Task: estimate the r²SCAN result for Na4Ag4Se2TeS in I4mm, no. 107 (remark: doubtful: it includes the strain energy of another functional's geometry).
Answer: ΔE_mix vs. P4mm Na2Ag2SeTe and P4mm Na2Ag2SeS 6.932 meV atom⁻¹